According to DFT (PBEsol), OsO2 (space group P42/mnm) (+1% biaxial strain in the (001) plane) has a resistivity times mean free path, ρλ (along c) of 14.66 10⁻¹⁶ Ω m², an energy relative to the unstrained cell of 3.256 meV/atom and a mean in-plane stress, positive in tension of 4.490 GPa.
According to r2SCAN meta-GGA, ZrWN (space group P4/nmm) has a resistivity times mean free path, ρλ (along c) of 16.00 10⁻¹⁶ Ω m².
According to WC, Ag (space group Fm-3m) (+0.75% biaxial strain in the (001) plane) has a resistivity times mean free path, ρλ (along c) of 8.372 10⁻¹⁶ Ω m².
According to r2SCAN meta-GGA, YNi2B2C (space group I4/mmm) has a resistivity times mean free path, ρλ (along c) of 11.45 10⁻¹⁶ Ω m².
According to RPBE, LiMg (space group P4/mmm) (1/1 SL) has a resistivity times mean free path, ρλ (along c) of 9.879 10⁻¹⁶ Ω m².
According to DFT (PBEsol), delta-Al3Ni2 (space group P-3m1) (+1% uniaxial strain along [0001]) has a resistivity times mean free path, ρλ (along c) of 18.36 10⁻¹⁶ Ω m² and a uniaxial stress, positive in tension of 2.833 GPa.
At the DFT (PBEsol) level, C15 ZrZn₂ (-3% axial strain along [001] at fixed cross-section) shows a resistivity times mean free path, ρλ (along c) of 9.894 10⁻¹⁶ Ω m², an energy relative to the unstrained cell of 9.304 meV/atom and a uniaxial stress, positive in tension of -6.567 GPa.
At the r2SCAN meta-GGA level, perovskite Ti₃AlC ((001) plane strained biaxially by -2.25%, remaining dimensions unchanged) shows a resistivity times mean free path, ρλ (along c) of 13.86 10⁻¹⁶ Ω m², an energy relative to the unstrained cell of 20.05 meV/atom and a mean in-plane stress, positive in tension of -10.44 GPa.
According to r2SCAN meta-GGA, Sn2CuIn (space group P-6m2) has a resistivity times mean free path, ρλ (along c) of 10.78 10⁻¹⁶ Ω m².
According to r2SCAN meta-GGA, Y2C (space group R-3m) (-3% uniaxial strain along [0001]) (remark: doubtful) has a resistivity times mean free path, ρλ (along c) of 46.35 10⁻¹⁶ Ω m².
At the DFT (PBEsol) level, titanium trialuminide (space group P4/mmm) shows a resistivity times mean free path, ρλ (along c) of 9.427 10⁻¹⁶ Ω m².
At the DFT (PBEsol) level, W₃Ti₂ (space group I4/mmm) shows a resistivity times mean free path, ρλ (along c) of 12.15 10⁻¹⁶ Ω m².
At the DFT (PBEsol) level, Na2PdH2 (space group I4/mmm) shows a resistivity times mean free path, ρλ (along c) of 563.2 10⁻¹⁶ Ω m².
According to DFT-LDA, beryllium (space group P6₃/mmc) (+2.4% axial strain along [0001] at fixed cross-section) has a resistivity times mean free path, ρλ (along c) of 29.26 10⁻¹⁶ Ω m².
According to r2SCAN meta-GGA, Pt₂Al₃ (space group P3̄m1) (5 GPa) has a resistivity times mean free path, ρλ (along c) of 28.16 10⁻¹⁶ Ω m².
At the DFT (PBEsol) level, cubic rhenium trioxide ((001) plane strained biaxially by +2.4%, remaining dimensions unchanged) shows a resistivity times mean free path, ρλ (along c) of 13.44 10⁻¹⁶ Ω m², an energy relative to the unstrained cell of 31.26 meV/atom and a mean in-plane stress, positive in tension of 14.87 GPa.
At the r2SCAN meta-GGA level, NbRu₃Al₂ (space group P3̄m1) shows a resistivity times mean free path, ρλ (along c) of 17.06 10⁻¹⁶ Ω m².
According to DFT (PBEsol), LaRuSi3 (space group I4mm) has a resistivity times mean free path, ρλ (along c) of 12.34 10⁻¹⁶ Ω m².
According to DFT (PBEsol), cubic Laves phase ZrMo₂ (+2.4% biaxial strain parallel to (001)) has a resistivity times mean free path, ρλ (along c) of 12.07 10⁻¹⁶ Ω m², an energy relative to the unstrained cell of 15.05 meV/atom and a mean in-plane stress, positive in tension of 5.373 GPa.
According to DFT (PBE), 9R lithium (space group R3̄m) has a resistivity times mean free path, ρλ (along c) of 9.395 10⁻¹⁶ Ω m² and an energy relative to the bcc structure of -2.52 meV/atom.
At the DFT (PBEsol) level, hcp Hf (space group P63/mmc) shows a resistivity times mean free path, ρλ (along c) of 11.28 10⁻¹⁶ Ω m².
According to PBE+D3, hcp zinc (space group P6₃/mmc) has a resistivity times mean free path, ρλ (along c) of 7.333 10⁻¹⁶ Ω m².
According to r2SCAN meta-GGA, Os₂Al₃ (space group I4/mmm) has a resistivity times mean free path, ρλ (along c) of 39.27 10⁻¹⁶ Ω m².
According to r2SCAN meta-GGA, Lu (space group P63/mmc) (at 2 GPa) has a resistivity times mean free path, ρλ (along c) of 5.860 10⁻¹⁶ Ω m².